First-principles data

At the r²SCAN on r²SCAN+rVV10 geometries level, one Kr atom in H-free a-SiO_xC_y with 9 at.% C (cell composition Si42C10O64) (energetically preferred site in one glass model, centered 3.49 Å from the nearest atom of the unperturbed network, closest approach Kr–O at 3.49 Å) (remark: not checked against measurements; the glass is a bond-switching model) shows a solution energy (from the free gas, negative if bound) of -0.09 eV.